Simulation summary

When tetragonal SrMoO$_4$ is calculated with r2SCAN+rVV10 (remark: the highest of several in any direction), the LO(Γ) frequency is 920 cm⁻¹.